First-principles data

crystal & symmetry & functional & real part of the dielectric constant at a wavelength of 633 nm & absorptive part ε$_{2}$ of the complex permittivity for 633 nm light \\
\hline
LaNi3Ga & Imma & r²SCAN & -9.0 & 20 \\
CSe$_{3}$Y$_{4}$ & Cmmm, orthorhombic & r²SCAN & 3.2 & 5.0 \\